{"formula": "CsRbLiAlH6", "sg": "P3m1", "xc": "WC", "hole mass (harmonic mean over directions) [m_e]": 1.032}
{"formula": "ordered BeSe0.5Te0.5", "sg": "I-42d, no. 122", "xc": "DFT-PBEsol", "hole mass (harmonic mean over directions) [m_e]": 0.392, "shear modulus (Hill average) [GPa]": 46.47, "Young's modulus (Hill average) [GPa]": 113.8, "elastic constant C11 [GPa]": 113.7, "elastic constant C12 [GPa]": 46.06}
{"formula": "CdIn2PbO6", "sg": "R3, no. 146", "xc": "DFT-PBEsol", "remark": "doubtful: the gap is so narrow that the bands may be inverted", "hole mass (harmonic mean over directions) [m_e]": 2.128}
{"formula": "KBaBi", "sg": "F-43m, no. 216", "xc": "r2SCAN-L", "remark": "doubtful", "hole mass (harmonic mean over directions) [m_e]": 1.164}
{"formula": "ScTaO4", "sg": "I-4m2, no. 119", "xc": "SCAN", "hole mass (harmonic mean over directions) [m_e]": 1.861}
{"formula": "KLi6AsO6", "sg": "R-3m, no. 166", "xc": "DFT-r2SCAN", "hole mass (harmonic mean over directions) [m_e]": 1.722}
{"formula": "YGaF6", "sg": "Fm-3m", "xc": "DFT-PBEsol", "remark": "doubtful", "hole mass (harmonic mean over directions) [m_e]": 3.785}
{"formula": "FeSeS", "sg": "Pmn2_1, no. 31", "xc": "SOGGA", "hole mass (harmonic mean over directions) [m_e]": 0.701, "shear modulus (Hill average) [GPa]": 120.3, "Young's modulus (Hill average) [GPa]": 289.1, "Poisson's ratio (Hill average)": 0.202, "longitudinal speed of sound in a polycrystal [km/s]": 7.043}
{"formula": "ordered In0.2Ga0.8P", "sg": "Imm2, no. 44", "xc": "HSEsol", "hole mass (harmonic mean over directions) [m_e]": 0.264}
{"formula": "Sc2SiGeO7", "sg": "Cm, no. 8", "xc": "DFT-r2SCAN", "remark": "doubtful", "hole mass (harmonic mean over directions) [m_e]": 2.942}
{"formula": "Na2PbCl6", "sg": "P-3m1, no. 164", "xc": "DFT-PBEsol", "remark": "doubtful: two programs disagree under PBEsol", "hole mass (harmonic mean over directions) [m_e]": 2.064}
{"formula": "Cd5ZnSe2Te4", "sg": "P3m1, no. 156", "xc": "r2SCAN+SOC", "hole mass (harmonic mean over directions) [m_e]": 0.193}